According to HSE06, the MnNi5 (10-10) surface (P-62m) (film thickness 14.8 Å) has a theoretical energy gap of 0.00 eV.

At the HSE06 level, the VSn2 (100) surface (I4/mcm) (film thickness 10.0 Å) shows a theoretical energy gap of 0.00 eV.